* Ag5CuAl4 (Pm), Zn substituting for Ag (site 4 of 5), 1 in 20: r2SCAN+SOC (remark: doubtful: it includes the strain energy of another functional's geometry) substitution energy E_sub 0.10 eV